Calculated properties

HSE06 predicts that Zn incorporated on the Al sublattice in Ca3AuAl3Ge2 [#157] (1 out of 9) has a substitution energy of 0.08 eV.
r²SCAN gives the (110) surface of Zr3Pd2In [P4/mmm] (4.4 Å film) a surface energy of 1.44 J/m2.
r²SCAN gives the (100) surface of Ba3In2Ge2 [#71] (film 8.9 angstroms in thickness) a surface energy of 0.69 J/m2.
rVV10 predicts that PtSnNb2S8 [Pm] has a lowest optical phonon at the zone centre (negative if imaginary) of 59.26 cm⁻¹.
r2SCAN0 gives Bi incorporated on the Mg sublattice in wurtzite magnesium selenide (1 out of 24) (remark: doubtful) a theoretical widest gap near the Fermi level of 2.347 eV. As measured, undoped MgSe (zincblende, F-43m) has a band gap of 4.0 eV.
HSE06 predicts that the (001) surface of Zr3Zn2O [#213] (film 5.4 angstroms in thickness) has a work function of 3.38 eV.
r²SCAN predicts that Ni substituting for Ir in Nb3Ir [Pm-3n] (1 in 8) has a density of states within about 0.4 eV of the Fermi level of 0.740 states/eV per atom.
LDA predicts that a (110) film of Sc2HfCu (about 9 Å thick (on the ordered crystal's own axes)) has a work function of 2.90 eV.
BEEF-vdW predicts that Cu11Ga3 [Pm] has a density of states within about 0.4 eV of the Fermi level of 0.294 states/eV per atom.
r²SCAN predicts that a neutral missing Sr atom in SrAgCrSe3 [#11] (24-atom host supercell) has a mean outward shift of the defect site's first shell of neighbours of 0.007 Å and a largest shift of a host atom of 0.222 Å.
r2SCAN+D3(BJ)-ATM predicts that Nb incorporated on the Ta sublattice (site 5 of 5) in Ta5WTiC7 [#160] (doped with 20% niobium) has a density of states within about 0.4 eV of the Fermi level of 0.321 states/eV per atom.
r²SCAN predicts that neutral Co on the Ir site (site 2 of 3) in WIr2Co [#38] (32-atom supercell, elemental reference states) (remark: doubtful) has a formation energy of 0.81 eV.